First-principles data

Within PBEsol, a sheet of NbWS4 (+2% uniaxial strain in its plane, at right angles to a shortest lattice vector, other dimensions held) is found to have a density of states within about 0.2 eV of the Fermi energy of 0.438 states/eV per atom, an energy difference ΔE with respect to the unstrained lattice of 4.194 meV atom⁻¹ and a uniaxial stress as force per unit width (positive for tension) of 2.423 N/m.